{"formula": "Si monomer on Mg(0001)", "xc": "r2SCAN+rVV10", "adatom–surface-atom exchange energy [eV]": -0.606}
{"formula": "single Co adatom on Mo(110) with Ge in a quarter of its top layer", "xc": "r2SCAN+rVV10", "remark": "the added element's arrangement is assumed", "adatom–surface-atom exchange energy [eV]": -0.715}